Computed values

Within r2SCAN+rVV10, a surface Ir atom (bonded to 9 Ir, and to O of the adsorbate; 1.2 Å below the adsorbate-free surface's top heavy atom; one of 2 alike) beside intact adsorbed SO2 on Ir(111), with a quarter layer of O in fcc hollows (2×2) (coverage 0.98 per nm²) (remark: a bond of the surface opens) is found to have a shortest Ir–Ir bond of 2.67 Å, a d_max(Ir–Ir) of 2.75 Å and a surface–adsorbate Ir–O bond length of 2.06 Å.